Formula  Space group  System  Functional  Remark  Result  experiment
monoclinic MnGeCl4  C2/m, monoclinic  -  MS0  -  net moment 0.83 μB per atom  -
tetragonal ordered Mg0.5Hg0.5S  I-42d, tetragonal  -  GGA-PBEsol  -  computed widest gap near the Fermi level 1.236 eV; computed gap between filled and empty levels 1.236 eV  -
tetragonal HfAuIn intermetallic  I4/mmm, tetragonal  -  r²SCAN  -  volume 21.8 Å³ per atom  -
tetragonal magnesium beryllium tin arsenide MgBeSn2As4(100)  I-4, tetragonal  8.7 Å film  HISS  -  computed smallest direct gap 1.426 eV  -
laitakarite (Bi4Se3)  -  substitutional indium impurity at the bismuth site (6-fold site), 1 in 16  r2SCAN+SOC  -  computed gap between filled and empty levels 0.000 eV  -
Al6C3N2  R-3m  Fe substituting for Al (next to 3 C), 1 in 24  r²SCAN  doubtful  substitution energy 2.23 eV  -
tetragonal Ti3Co2Cu intermetallic  P4/mmm, tetragonal  (110) face, 8.3 Å film  GGA-PBEsol  -  mean distance to the nearest neighbour 2.445 Å; distance between the film's outermost nuclei 6.379 Å; shortest distance between two atoms 2.344 Å  -
orthorhombic molybdenum nickel boride Mo3NiB3  Cmcm, orthorhombic  -  r²SCAN  -  density of states within about 0.4 eV of the Fermi level 0.366 states/eV per atom  -
Pa3As4  I-43d  P substituting for As, 1 in 16  HSE  -  density of states within about 0.4 eV of the Fermi level 0.968 states/eV per atom  -
monoclinic InGa2Te2Se  Cm, monoclinic  atomically thin sheet, 1 layer  TASK  -  electron affinity 3.09 eV  -
monoclinic barium gold arsenide BaAu4As2(100)  C2/m, monoclinic  8.0 Å film  r2SCAN+D3(BJ)-ATM+SOC  doubtful: it includes the strain energy of another functional's geometry  surface energy 0.53 J/m²  -
orthorhombic Cr2B(010)  -  7.3 Å film  r2SCAN+rVV10  -  work function 4.05 eV  Cr2B (Fddd): work function 2.46 eV (extrapolated to 0 K from linear high-temperature dependence)
tetragonal La2Cu4GeP3  P-4m2, tetragonal  -  r²SCAN  -  lattice constant a 4.197 Å; lattice constant c 9.653 Å; density 6.813 g/cm³; mean distance to the nearest neighbour 2.543 Å; mean distance from P to its 4 nearest neighbours 2.425 Å  -
hexagonal CrIr2 intermetallic  P-62m, hexagonal  -  PET-OMat-S (machine-learned potential)  -  shear modulus (Hill average) 152.4 GPa; Young's modulus (Hill average) 394.6 GPa; elastic constant C11 531.9 GPa; elastic constant C12 234.9 GPa; elastic constant C13 198.1 GPa; elastic constant C33 560.8 GPa  -
hexagonal ScIrSn intermetallic  P-62m, hexagonal  (10-10) face, 6.5 Å film  r²SCAN  -  work function 3.93 eV  -
hexagonal Ca2Mg3Ir intermetallic  P6_3/mmc, hexagonal  (10-10) face, 15.3 Å film  r²SCAN  -  work function 2.94 eV  -
indium nitride InN  -  substitutional silver impurity at the indium site, 1 in 18  r²SCAN  -  net spin moment of the cell 2.074 μB; largest spin moment on one atom 0.379 μB  -
orthorhombic MnAu2Sn6 intermetallic  Immm, orthorhombic  (001) face, 7.1 Å film  optB88-vdW  -  work function 4.58 eV  -
tetragonal CoNiCuAl3 intermetallic  P4mm, tetragonal  -  r2SCAN+rVV10  -  density of states within about 0.4 eV of the Fermi level 0.297 states/eV per atom; spin polarisation near the Fermi level 9.62 %; largest spin moment on one atom 0.678 μB  -
orthorhombic Mo6Ag intermetallic  Fmmm, orthorhombic  (001) face, 15.8 Å film  r2SCAN+SOC  -  work function 4.60 eV  -
Ag3InGa2Se6  C2/m  -  PET-OMAD-S (machine-learned potential)  -  shear modulus (Hill average) 22.42 GPa; Young's modulus (Hill average) 60.91 GPa; highest zone-centre vibration of the computed cell 181.4 cm⁻¹; energy of mixing from AgInSe2 and AgGaSe2 in the R-3m structure 4.964 meV/atom; Poisson's ratio (Hill average) 0.358; longitudinal speed of sound in a polycrystal 3.769 km/s  -
YGaI4  C2/m  sheet, 3 layers  HISS  -  computed smallest direct gap 2.206 eV; hole mass (harmonic mean over directions) 0.491 m_e  -
marcasite-type RuN2  -  substitutional lithium impurity at the ruthenium site, 1 in 8  SevenNet-0 (machine-learned potential)  -  substitution energy -1.72 eV  -
LaYSi2O7  C2  -  GGA-PBEsol  -  energy of formation -3.31 eV per atom  -